First-principles data

We ran MACE-MPA-0 (machine-learned potential) on the ZrHf₂C₃ (110) surface (space group I4/mmm) (6.9 Å film) and found that its surface energy σ is 2.02 J/m². We ran PBEsol+DMFT on Zn₆NbTi (space group P4/mmm) and found that its long-time d-shell moment in the paramagnet (maximum over sites) is 0.435 μ_B, its largest instantaneous d-shell magnetic moment is 1.826 μ_B and its mass enhancement m*/m is 1.254.